Calculated properties

Task: estimate the r²SCAN result for ScV3O9 (R32).
Answer: density 2.56 g/cm³, energy above competing phases 24 meV/atom and cohesive energy 6.12 eV/atom

Task: estimate the r²SCAN+rVV10 result for Ge4Si (No. 88).
Answer: density 4.81 g/cm³, energy above competing phases 5 meV/atom and cohesive energy 4.21 eV/atom

Task: estimate the r²SCAN result for Ti5Re2Zn (No. 123).
Answer: density 8.92 g/cm³, cohesive energy 5.30 eV/atom and states at Fermi level 0.864 per eV per atom

Q: What does r²SCAN give for MoZn9 (No. 166)?
A: The density is 8.05 g/cm³, the energy above competing phases is 50 meV/atom, the cohesive energy is 1.87 eV/atom and the states at Fermi level is 0.39 per eV per atom.

Task: estimate the PBEsol result for CsCo4P3 (No. 123).
Answer: density 6.02 g/cm³ and states at Fermi level 0.50 per eV per atom

Q: What does r²SCAN give for Li3Bi2ScS6 (P-3m1)?
A: The density is 4.62 g/cm³, the energy above competing phases is 19 meV/atom and the cohesive energy is 3.81 eV/atom.

Q: What does r²SCAN+rVV10 give for Hf2SnGeTe6 (No. 8)?
A: The density is 6.95 g/cm³ and the cohesive energy is 4.23 eV/atom.

Q: What does r²SCAN give for LiMnSb (No. 216)?
A: The density is 4.53 g/cm³ and the cohesive energy is 2.91 eV/atom.